First-principles data

* Mg5Ag3In in P6_3/mcm, No. 193: DFT-r2SCAN interband part of Im ε(ω) at a photon energy of 3 eV 5.7, interband part of Im ε(ω) at a photon energy of 5 eV 1.2
* La3YAl8 in R3m, No. 160: DFT-r2SCAN interband part of Im ε(ω) at a photon energy of 0.5 eV 64, interband part of Im ε(ω) at a photon energy of 0.75 eV 64, interband part of Im ε(ω) at a photon energy of 1 eV 48, interband part of Im ε(ω) at a photon energy of 1.25 eV 37, interband part of Im ε(ω) at a photon energy of 1.5 eV 38, interband part of Im ε(ω) at a photon energy of 2 eV 26
* CaAg4Al6 in P-6m2, No. 187: DFT-r2SCAN interband part of Im ε(ω) at a photon energy of 0.5 eV 116, interband part of Im ε(ω) at a photon energy of 0.75 eV 71, interband part of Im ε(ω) at a photon energy of 1 eV 53, interband part of Im ε(ω) at a photon energy of 1.25 eV 38, interband part of Im ε(ω) at a photon energy of 1.5 eV 37, interband part of Im ε(ω) at a photon energy of 2 eV 22
* NiCu3Zn4 in P4/mmm: DFT-r2SCAN interband part of Im ε(ω) at a photon energy of 0.5 eV 56, interband part of Im ε(ω) at a photon energy of 0.75 eV 26, interband part of Im ε(ω) at a photon energy of 1 eV 15, interband part of Im ε(ω) at a photon energy of 1.25 eV 9.6, interband part of Im ε(ω) at a photon energy of 1.5 eV 6.8, interband part of Im ε(ω) at a photon energy of 2 eV 5.9
* BaPd3Ge in Imma: DFT-r2SCAN interband part of Im ε(ω) at a photon energy of 3 eV 9.7, interband part of Im ε(ω) at a photon energy of 5 eV 4.6
* Pt3AlSi5 in C2/c, No. 15: DFT-r2SCAN interband part of Im ε(ω) at a photon energy of 3 eV 9.9, interband part of Im ε(ω) at a photon energy of 5 eV 11
* Ca2Pd5In in I4/mmm, No. 139: DFT-r2SCAN interband part of Im ε(ω) at a photon energy of 3 eV 13, interband part of Im ε(ω) at a photon energy of 5 eV 5.3
* Cr4ZnGeC2 in P-6m2, No. 187: DFT-r2SCAN interband part of Im ε(ω) at a photon energy of 0.5 eV 31, interband part of Im ε(ω) at a photon energy of 0.75 eV 38, interband part of Im ε(ω) at a photon energy of 1 eV 36, interband part of Im ε(ω) at a photon energy of 1.25 eV 35, interband part of Im ε(ω) at a photon energy of 1.5 eV 32, interband part of Im ε(ω) at a photon energy of 2 eV 17
* Sc5HfPt6 in Immm, No. 71: DFT-r2SCAN interband part of Im ε(ω) at a photon energy of 3 eV 2.8, interband part of Im ε(ω) at a photon energy of 5 eV 19
* HfNbMo4 in Cmmm, No. 65: DFT-r2SCAN interband part of Im ε(ω) at a photon energy of 3 eV 23, interband part of Im ε(ω) at a photon energy of 5 eV 16
* Ca2Pd2P in Immm: DFT-r2SCAN interband part of Im ε(ω) at a photon energy of 3 eV 7.5, interband part of Im ε(ω) at a photon energy of 5 eV 6.3
* SrPdAl9 in P6_3/mmc, No. 194: DFT-r2SCAN interband part of Im ε(ω) at a photon energy of 3 eV 18, interband part of Im ε(ω) at a photon energy of 5 eV 3.4
* YSc2Te4 in C2/m, No. 12: r2SCAN+rVV10 interband part of Im ε(ω) at a photon energy of 0.5 eV 20, interband part of Im ε(ω) at a photon energy of 0.75 eV 7.4, interband part of Im ε(ω) at a photon energy of 1 eV 5.3, interband part of Im ε(ω) at a photon energy of 1.25 eV 2.7, interband part of Im ε(ω) at a photon energy of 1.5 eV 1.7, interband part of Im ε(ω) at a photon energy of 2 eV 4.0
* Pd8Bi in I4/mmm, No. 139: DFT-r2SCAN interband part of Im ε(ω) at a photon energy of 0.5 eV 114, interband part of Im ε(ω) at a photon energy of 0.75 eV 80, interband part of Im ε(ω) at a photon energy of 1 eV 53, interband part of Im ε(ω) at a photon energy of 1.25 eV 35, interband part of Im ε(ω) at a photon energy of 1.5 eV 29, interband part of Im ε(ω) at a photon energy of 2 eV 19
* La4PtTeSe2 in P2/m, No. 10: r2SCAN+rVV10 interband part of Im ε(ω) at a photon energy of 0.5 eV 38, interband part of Im ε(ω) at a photon energy of 0.75 eV 24, interband part of Im ε(ω) at a photon energy of 1 eV 14, interband part of Im ε(ω) at a photon energy of 1.25 eV 9.4, interband part of Im ε(ω) at a photon energy of 1.5 eV 9.1, interband part of Im ε(ω) at a photon energy of 2 eV 3.6
* ScPd6Al in P4/mmm: DFT-r2SCAN interband part of Im ε(ω) at a photon energy of 0.5 eV 48, interband part of Im ε(ω) at a photon energy of 0.75 eV 40, interband part of Im ε(ω) at a photon energy of 1 eV 26, interband part of Im ε(ω) at a photon energy of 1.25 eV 28, interband part of Im ε(ω) at a photon energy of 1.5 eV 24, interband part of Im ε(ω) at a photon energy of 2 eV 29